Calculations on CsWS3 (cesium tungsten sulfide) [#71] with r2SCAN+rVV10 yield a modulus of rigidity of 6 GPa and a Young's modulus E of 16 GPa.
Calculations on SrMnSi (strontium manganese silicide) [#129] with r2SCAN+rVV10 yield a largest atomic magnetic moment of 3.87 μ_B, a saturation magnetization of 0.00 T and a min(E_non-FM) − E_FM of -282 meV per magnetic atom.
Calculations on the (100) surface of TbNiGa4 [Cmcm] (no spin) with r2SCAN yield a work function Φ of 4.21 eV.
With r2SCAN, we obtain for Ca2Zr4Ru3O2 (calcium zirconium ruthenium oxide) [#139] a volume per atom of 16.6 Å³/atom.